DFT results

orthorhombic MnTe₂ (manganese telluride) (space group Cmcm), point defect Teᵢ[0], 24-atom cell; vdW-DF2; density of states N(E) averaged over approximately E_F ± 0.4 eV 0.497 states/eV per atom; spin polarization around the Fermi energy 1.78 %; total magnetization of the cell 2.26 μB; maximum atom-resolved spin moment 3.159 μB